- Mo4Co2NiRu (Pmm2): SevenNet-0 (machine-learned potential) volume 13.5 Å³ per atom